Computed values

At the PBE+D3(BJ) level, a sheet of ZrSeTe (P3m1) (1 ML) shows an E_form of -1.0 eV per atom.
At the PBEsol level, ScInO3 (R3c) shows an E_form of -2.6 eV per atom.
According to PET-OMAD-S (machine-learned potential), Ti2ZrCN2 (I4/mmm) has an E_form of -1.6 eV per atom.
According to WC, HfO2 (P42/nmc) (remark: doubtful: it includes the strain energy of another functional's geometry) has an E_form of -3.7 eV per atom. Experimentally, HfO2 (monoclinic, P21/c) has a formation enthalpy of -1144.7 kJ/mol (298 K).
According to PET-OMat-S (machine-learned potential), CoAgAs4 (P21/c) has an E_form of 0.0 eV per atom.
At the PET-OMAD-S+D3(BJ) (machine-learned potential) level, Bi8Te5Se (P2/m) shows an E_form of -0.2 eV per atom.
According to PBE+D3(BJ), CsCd4P3 (R-3m) (remark: doubtful: it includes the strain energy of another functional's geometry) has an E_form of -0.2 eV per atom.
At the PBEsol level, Y3Si2I (P-3m1) shows an E_form of -0.9 eV per atom.
According to MACE-MPA-0 (machine-learned potential), CSi3 (P3m1) has an E_form of 0.2 eV per atom.
At the MACE-MPA-0 (machine-learned potential) level, Pt3Si2 (Cmcm) shows an E_form of -0.7 eV per atom.
According to RPBE, vacancy-ordered double perovskite Rb2PtCl6 has an E_form of -1.5 eV per atom. When it is measured, the formation enthalpy is -1245.6 kJ/mol (298 K).
According to PBE, Ni3Te2 (P21/m) (remark: doubtful: it includes the strain energy of another functional's geometry) has an E_form of 0.0 eV per atom.
At the LDA level, Ga6As5N (P31m) (remark: doubtful: it includes the strain energy of another functional's geometry) shows an E_form of -0.3 eV per atom.
According to rVV10, a sheet of 2H-SnS2 (P-3m1) (1 layer) has an E_form of -0.4 eV per atom.
At the PET-OMat-S (machine-learned potential) level, Nb3V (Pmma) shows an E_form of 0.1 eV per atom.
According to LDA, NbSb2O7F (Cmmm) has an E_form of -2.0 eV per atom.
According to r2SCAN, Mo3Al3SiGe2 (C2) has an E_form of -0.3 eV per atom.
According to r2SCAN, TaNbC2 (P-6m2) (remark: doubtful: it includes the strain energy of another functional's geometry) has an E_form of -0.6 eV per atom.
According to MS2, Sc3CuS3Te2 (P-62m) (remark: doubtful: it includes the strain energy of another functional's geometry) has an E_form of -1.1 eV per atom.
At the vdW-DF-C09 level, a sheet of Sn2Si2S4TeSe3 (remark: doubtful: it includes the strain energy of another functional's geometry) shows an E_form of -0.3 eV per atom.
At the PBEsol level, AlB2 (P6/mmm) shows an E_form of -0.1 eV per atom. In experiments on it, the formation enthalpy is -66.94 kJ/mol (298 K).
According to PET-OMat-S (machine-learned potential), In3PAsSb (Cm) has an E_form of -0.2 eV per atom.
At the PBE level, AgPTe3 (C2/m) shows an E_form of 0.1 eV per atom.
At the PBE+D3 level, InAl2PAs2 (Imm2) (remark: doubtful: it includes the strain energy of another functional's geometry) shows an E_form of -0.4 eV per atom.